Sn2Ge4SiC (Fmm2), +1.6% uniaxial strain along [001] by HSE06 hybrid DFT -> min. optical phonon freq. at Γ (imag. as negative) 84.09 cm⁻¹
cubic Sr3AlO (Pm-3m) by DFT-LDA -> min. optical phonon freq. at Γ (imag. as negative) 81.36 cm⁻¹
rhombohedral ZnSc2O (R3m) by r2SCAN meta-GGA -> min. optical phonon freq. at Γ (imag. as negative) 115.4 cm⁻¹
CaCoSn (P4/nmm) by r2SCAN meta-GGA -> min. optical phonon freq. at Γ (imag. as negative) 78.66 cm⁻¹
TiTa7 (P4/mmm) by r2SCAN meta-GGA -> min. optical phonon freq. at Γ (imag. as negative) 78.73 cm⁻¹
orthorhombic Ge3SnO8 (Cmmm) by r2SCAN meta-GGA -> min. optical phonon freq. at Γ (imag. as negative) 147.8 cm⁻¹, orientation-averaged phonon thermal conductivity at 300 K 27.81 W m⁻¹ K⁻¹, mean κ_lat of the monoisotopic crystal at T = 300 K 29.06 W m⁻¹ K⁻¹
tetragonal ScAgSn2 (P4/mmm) by PET-OMAD-S (machine-learned potential) -> min. optical phonon freq. at Γ (imag. as negative) 79.79 cm⁻¹
monoclinic Cs3RbLi2P2 (Pm) by PET-MAD-S 1.6 (machine-learned potential) -> min. optical phonon freq. at Γ (imag. as negative) 40.55 cm⁻¹
tetragonal Rb2HfCl4Br2 (I4/m) by DFT (PBEsol) -> min. optical phonon freq. at Γ (imag. as negative) 31.30 cm⁻¹, average high-frequency dielectric constant 3.100, long-wavelength index of refraction (isotropic average) 1.761, refractive index difference n_e − n_o 0.047
orthorhombic KGa2F7 (Cmmm), in the KSc2F7 lattice by r2SCAN meta-GGA -> min. optical phonon freq. at Γ (imag. as negative) -109.1 cm⁻¹, average high-frequency dielectric constant 2.296, long-wavelength index of refraction (isotropic average) 1.515
monoclinic GaAl2As2Sb (Cm) by PET-OMat-S (machine-learned potential) -> min. optical phonon freq. at Γ (imag. as negative) 69.52 cm⁻¹, orientation-averaged phonon thermal conductivity at 300 K 24.54 W m⁻¹ K⁻¹, mean κ_lat of the monoisotopic crystal at T = 300 K 24.90 W m⁻¹ K⁻¹
rhombohedral MgZn4SSe4 (R3m) by PET-OMat-S (machine-learned potential) -> min. optical phonon freq. at Γ (imag. as negative) 34.91 cm⁻¹
tetragonal SrPdP (I41md), -1.5% [100] uniaxial strain by MACE-MPA-0 (machine-learned potential) -> min. optical phonon freq. at Γ (imag. as negative) 81.80 cm⁻¹
monoclinic CdInGaSe2Te2 (C2), +2.4% [001] uniaxial strain by r2SCAN meta-GGA -> min. optical phonon freq. at Γ (imag. as negative) 49.36 cm⁻¹, average high-frequency dielectric constant 7.332, long-wavelength index of refraction (isotropic average) 2.708
AgLa2C3O9F (P-6m2) by SevenNet-l3i5 (machine-learned potential) -> min. optical phonon freq. at Γ (imag. as negative) 56.81 cm⁻¹
trigonal YLuZr (P3m1) by r2SCAN meta-GGA -> min. optical phonon freq. at Γ (imag. as negative) 39.66 cm⁻¹